Simulation summary

| Formula | Space group | System | Functional | Result |
|---|---|---|---|---|
| (103) TiAg2Au surface | P4/nmm, tetragonal | - | r²SCAN | work function φ 4.01 eV |
| (110) La3CBi surface | Cmmm, orthorhombic | - | r²SCAN | work function φ 2.91 eV |
| Ruddlesden–Popper Sr3Sn2O7 | Cmc21, orthorhombic | - | r²SCAN | formation energy -2.58 eV atom⁻¹ |
| ordered TiSe1.5S0.5 | R-3m, rhombohedral | - | r²SCAN | net magnetization 0.00 μB per atom |
| (1-10) copper(II) pyrovanadate surface | P-1, triclinic | - | r²SCAN+U | surface energy per unit area 0.45 J m⁻² |
| Ca3Hf5O3N5 | P4/mmm, tetragonal | - | r²SCAN | volume per atom 12.2 Å3/atom |
| Al2Zr2TaN6 | R-3m, rhombohedral | without spin polarization | r²SCAN | volume per atom 11.2 Å3/atom |
| NaY2BiS2 | P-3m1 | (01-11) surface | r²SCAN | surface energy per unit area 0.60 J m⁻² |
| NaAcMg4Zn12N12 | R3, rhombohedral | - | r²SCANh | formation energy -0.31 eV atom⁻¹ |
| MgHfN2 | I41/amd | (001) surface | r²SCAN+rVV10 | surface energy per unit area 1.63 J m⁻² |
| Sc5Sb4Te | Immm, orthorhombic | - | r²SCAN+rVV10 | G 44 GPa; Young's modulus of elasticity 110 GPa |
| In2W2Mo3O10 | P-1 | - | r²SCAN | net magnetization 0.00 μB per atom |
| (100) La2PdGe surface | P21/m, monoclinic | - | r²SCAN | work function φ 2.61 eV |
| Ca2HfGeO6 | P21/c, monoclinic | manganese dopant on a germanium site | r²SCAN, against HSE06's band edges | donor ionisation energy (EC − ED) 5.52 eV; acceptor level above the VBM 3.75 eV |
| (11-1) Y2Rh2Si surface | C2/c, monoclinic | - | r²SCAN | work function φ 3.28 eV |
| YAlGeTe | P-3m1, trigonal | - | r²SCAN+rVV10 | net magnetization 0.00 μB per atom |